Simulation summary

Within PBE, Ag2PbO2 (space group C2/c) is found to have a calculated largest E_g near the Fermi energy of 1.347 eV and a calculated highest occupied to lowest unoccupied eigenvalue gap of 1.347 eV. Within HSEsol, MgCdTe2 (space group No. 156) is found to have a calculated largest E_g near the Fermi energy of 1.970 eV and a calculated highest occupied to lowest unoccupied eigenvalue gap of 1.970 eV. A neutral aluminum vacancy in GaAlN2 (space group No. 21) (biaxially strained by -1.5% in the (110) plane ({100} in cubic notation), cell of 32 atoms) was studied in PBE+D3, where its calculated largest E_g near the Fermi energy equals 1.982 eV and its calculated highest occupied to lowest unoccupied eigenvalue gap equals 0.511 eV. A neutral arsenic vacancy (site 3 of 5) in Ga3Al2As5 (space group No. 1) (periodic cell with 30 atoms) was studied in LAK (remark: doubtful: the cells may differ in a second way, such as a distortion that only some of them made, so their differences needn't come from the stated change), where its calculated largest E_g near the Fermi energy equals 0.279 eV. Measurements on Al0.40Ga0.60As (alloy, F-43m) find a band gap of 1.92 eV (film, 296 K, band-edge photoluminescence peak energy, composition by AES). Sn substituting for Al (site 5 of 8) in Al8P7As (space group Cm) (6.25% Sn) was studied in LDA, where its calculated largest E_g near the Fermi energy equals 0.439 eV and its calculated highest occupied to lowest unoccupied eigenvalue gap equals 0.000 eV. Within PBE0@PBE, a neutral O interstitial in MgZn2Te3 (space group P3m1) (24-atom cell) is found to have a calculated largest E_g near the Fermi energy of 2.742 eV and a calculated highest occupied to lowest unoccupied eigenvalue gap of 2.742 eV. Within HSE06@PBE, a neutral O vacancy in h-MgO (space group P63/mmc) (32-atom cell) is found to have a calculated largest E_g near the Fermi energy of 2.535 eV and a calculated highest occupied to lowest unoccupied eigenvalue gap of 2.535 eV. Experimentally, undoped MgO (phase not stated) has a band gap of 7.8 eV (bulk value, approximate). Within RPBE+D3, Ga2InN3 (space group P3m1) is found to have a calculated largest E_g near the Fermi energy of 0.533 eV and a calculated highest occupied to lowest unoccupied eigenvalue gap of 0.533 eV.